| formula | case | method | remark | result |
|---|---|---|---|---|
| formation of Pt(SiCl3)Cl(CO)2 from PtCl2(CO)2 and SiCl2 via gas-phase insertion | - | collision theory for hard spheres 5 Å across | not checked against measurements; no saddle was found, and the real rate may be far lower; may be far slower at low pressure | upper bound on log10 k_HPL at 100 °C (k in cm³/molecule/s) -9.6; upper bound on log10 k_HPL at 200 °C (k in cm³/molecule/s) -9.5; upper bound on log10 k_HPL at 300 °C (k in cm³/molecule/s) -9.5; upper bound on log10 k_HPL at 400 °C (k in cm³/molecule/s) -9.5 |
| gas-phase oxidative addition CoCp(CO) + SiH2Cl2 → CoH(SiHCl2)Cp(CO) | - | collision-limit rate theory on r²SCAN-D4//ωB97X-D3(BJ) | the same calculation in ωB97M-V missed its lab check on rates; no saddle was found, and the real rate may be far lower; needs a change of spin, so may be far slower; may be far slower at low pressure | upper limit of log10 of the reaction rate constant in cm³ per molecule per second (S = 0 pathway, 100 °C, P → ∞) -9.5; upper limit of log10 of the reaction rate constant in cm³ per molecule per second (S = 0 pathway, 200 °C, P → ∞) -9.5; upper limit of log10 of the reaction rate constant in cm³ per molecule per second (S = 0 pathway, 300 °C, P → ∞) -9.5; upper limit of log10 of the reaction rate constant in cm³ per molecule per second (S = 0 pathway, 400 °C, P → ∞) -9.4 |
| TaF5 + TiCl4 → TaClF4 + TiCl3F (gas-phase ligand exchange) | - | collision-limit rate theory on r²SCAN-D4//ωB97X-D3(BJ) | not checked against measurements; no saddle was found, and the real rate may be far lower | upper bound on log10 k_HPL at 100 °C (k in cm³/molecule/s) -9.9; upper bound on log10 k_HPL at 200 °C (k in cm³/molecule/s) -9.8; upper bound on log10 k_HPL at 300 °C (k in cm³/molecule/s) -9.7; upper bound on log10 k_HPL at 400 °C (k in cm³/molecule/s) -9.6 |
| the gas-phase ligand exchange HfF4 + AlH3 → HfHF3 + AlH2F | - | collision-limit rate theory on PW6B95-D3(BJ)//ωB97X-D3(BJ) | not checked against measurements; no saddle was found, and the real rate may be far lower; the pair may be trapped as a complex | upper bound on log10 k_HPL at 100 °C (k in cm³/molecule/s) -11.9; upper bound on log10 k_HPL at 200 °C (k in cm³/molecule/s) -11.0; upper bound on log10 k_HPL at 300 °C (k in cm³/molecule/s) -10.5; upper bound on log10 k_HPL at 400 °C (k in cm³/molecule/s) -10.2 |
| the gas-phase oxidative addition Ru(CO)3 + SiH2Cl2 → Ru(SiH2Cl)Cl(CO)3 | - | collision theory for hard spheres 5 Å across | not checked against measurements; no saddle was found, and the real rate may be far lower; one step's saddle wasn't found in DFT; may be far slower at low pressure | upper bound on log10 k_HPL at 100 °C (k in cm³/molecule/s) -9.6; upper bound on log10 k_HPL at 200 °C (k in cm³/molecule/s) -9.5; upper bound on log10 k_HPL at 300 °C (k in cm³/molecule/s) -9.5; upper bound on log10 k_HPL at 400 °C (k in cm³/molecule/s) -9.4 |
| the gas-phase ligand exchange TiF4 + AlI3 → TiF3I + AlFI2 | - | collision-limit rate theory on r²SCAN-D4//ωB97X-D3(BJ) | not checked against measurements; no saddle was found, and the real rate may be far lower | upper bound on log10 k_HPL at 100 °C (k in cm³/molecule/s) -9.7; upper bound on log10 k_HPL at 200 °C (k in cm³/molecule/s) -9.7; upper bound on log10 k_HPL at 300 °C (k in cm³/molecule/s) -9.6; upper bound on log10 k_HPL at 400 °C (k in cm³/molecule/s) -9.6 |
| Ga(C2H5)3 + Al(CH3)3 → Ga(C2H5)2(CH3) + Al(C2H5)(CH3)2 (gas-phase ligand exchange) | - | collision-limit rate theory on ωB97M-V//ωB97X-D3(BJ) | not checked against measurements; no saddle was found, and the real rate may be far lower | upper bound on log10 k_HPL at 100 °C (k in cm³/molecule/s) -9.5; upper bound on log10 k_HPL at 200 °C (k in cm³/molecule/s) -9.5; upper bound on log10 k_HPL at 300 °C (k in cm³/molecule/s) -9.4; upper bound on log10 k_HPL at 400 °C (k in cm³/molecule/s) -9.4 |
| gas-phase reaction NH3 + Si(O)(OSiH3)2 → Si(OH)(NH2)(OSiH3)2 | second reactant: a molecular model of a silanone, which is an Si=O; surface modeled: silica | collision theory for hard spheres 5 Å across | not checked against measurements; no saddle was found, and the real rate may be far lower | upper bound on log10 k_HPL at 100 °C (k in cm³/molecule/s) -9.2; upper bound on log10 k_HPL at 200 °C (k in cm³/molecule/s) -9.2; upper bound on log10 k_HPL at 300 °C (k in cm³/molecule/s) -9.2; upper bound on log10 k_HPL at 400 °C (k in cm³/molecule/s) -9.1 |